r2SCAN meta-GGA predicts that KNi2S3 (Cmcm) has a formation enthalpy of -0.61 eV atom⁻¹. r²SCAN+rVV10 predicts that ScTh2Te4 (C2/m) has a crystal density of 7.54 g cm⁻³, an energy relative to competing phases of 65 meV per atom, a cohesive energy per atom of 5.19 eV atom⁻¹ and a density of states at the Fermi level of 0.37 per eV per atom. r²SCAN+rVV10 predicts that chalcopyrite NaPN2 (I-42d) has a crystal density of 3.20 g cm⁻³, an energy relative to competing phases of -227 meV per atom and a cohesive energy per atom of 4.42 eV atom⁻¹. r2SCAN meta-GGA predicts that Cs8Hf4AsF21 (P3m1) has an εs of 9.2. r²SCAN+rVV10 predicts that K4BaP2Se (I4/mcm) has an electron density-of-states effective mass of 0.57 m_0, an effective electron mass mn* in the direction of lowest mass of 0.35 m_0, a heaviest principal electron mass of 0.77 m_0, an energy separation to the next conduction band at the CBM of 0.95 eV, a hole density-of-states effective mass of 2.12 m_0 and a smallest principal effective mass of holes of 0.37 m_0. an independent-particle absorption spectrum (r²SCAN+rVV10, shifted to HSE06's gap) predicts that In3Ta3O6(BO3)2 (P-62m) has a 589 nm birefringence of 0.041, a RI at 589 nm of 2.40 and a calculated optical absorption edge minus bandgap of 0.79 eV. DFT (PBEsol) gives YTe (Pm-3m) a magnetic moment per atom of 0.20 μ_B/atom. HSE06 hybrid DFT gives Li2MgSnS4 (I-4) a calculated band gap of 3.62 eV. vdW-DF-cx predicts that ordered SiSe0.5S1.5 (P2221) has a V/N of 22.3 Å³/atom. In the lab, NaTaO3 (perovskite, Pnma) shows a band gap of 4.0 eV (approximate). HSE06 hybrid DFT predicts that sodium tantalate (R-3) has a calculated direct gap Eg^dir of 6.40 eV. r2SCAN meta-GGA predicts that Ba2ScAsO6 (Fm-3m) has a crystal density of 6.35 g cm⁻³ and a cohesive energy per atom of 5.63 eV atom⁻¹. DD-r²SCANH with spin-orbit coupling gives CsLiCl2 (P4/nmm) a calculated band gap of 8.65 eV.